r2SCAN ΔSCF on r2SCAN+rVV10 geometries run on bare (112̄0) face of 4H-SiC, O atom (in CH3O; bonded to C, and to Si of the surface) of reacted MeOH (split into CH3O (on Si) and H (on C)), surface coverage 0.93 nm⁻² (remark: other products may be lower) finished: O 1s core ionization energy (relative to the vacuum level of the surface with no adsorbate, calibrated using one experimental peak) = 536.65 eV